DFT results

formula & system & expt. & theory & valence band maximum below the vacuum level [eV] \\
\hline
rutile stannic oxide (110) surface & 10.1-Å-thick slab & SnO2 (P42/mnm): ionisation energy = 7.9 eV (valence band maximum relative to vacuum) & DFT-LDA & 7.50 \\